Computed values

rock-salt YN in Fm-3m, +1.5% uniaxial strain along [001], other dimensions held by PBEsol => median energy of the optical transitions 2.051 eV, energy relative to the unstrained cell 3.197 meV/atom, uniaxial stress, positive in tension 4.769 GPa
AgBC₄As₄ in P-43m by G0W0+BSE => median energy of the optical transitions 7.141 eV
C5N4 in R3c by HSE06+BSE => median energy of the optical transitions 10.49 eV
Ta₂AlScO₈ in P2, at the lattice parameters of LuAlTa₂O₈ by r2SCAN => median energy of the optical transitions 8.628 eV
Al₃In₃P₅Sb in P3m1 by LAK => median energy of the optical transitions 4.908 eV
ordered Hf₀.₇₅Zr₀.₂₅Se₂ in R-3m by LDA => median energy of the optical transitions 2.332 eV
In₂Sc₂P₃F₃ in C2 by GW (G₀W₀@r2SCAN) => median energy of the optical transitions 4.497 eV
B₄BiAsSb₂ in Amm2, under biaxial strain of -1.6% in the (001) plane by r2SCAN => median energy of the optical transitions 4.916 eV, energy relative to the unstrained cell 6.587 meV/atom, mean in-plane stress, positive in tension -3.767 GPa
CsInBiH in P3m1, -2% biaxial strain in the (0001) plane by HSE06 => median energy of the optical transitions 3.631 eV, energy relative to the unstrained cell 5.542 meV/atom, mean in-plane stress, positive in tension -1.224 GPa
pyrite-type GeN₂ in Pa-3, -1% uniaxial deformation along [111] by PBEsol => median energy of the optical transitions 7.841 eV, energy relative to the unstrained cell 1.656 meV/atom, uniaxial stress, positive in tension -5.840 GPa
CuLi₂SbS₄ in Pc, +2% biaxial (001) strain at constant perpendicular cell length by PBEsol => median energy of the optical transitions 3.932 eV, energy relative to the unstrained cell 4.341 meV/atom, mean in-plane stress, positive in tension 1.771 GPa
GaInAg₂GeO₆ in C2 by PBEsol => median energy of the optical transitions 6.838 eV